Crystal & Symmetry & Case & Functional & Remark & Defect formation energy [eV] \\
\hline
CsNaHgF$_{6}$ & P312 & neutral interstitial O, 27-atom cell, μ$_{i}$ = μ$_{i}$(pure element) & r2SCAN-L & doubtful: it includes the strain energy of another functional's geometry & 0.65 \\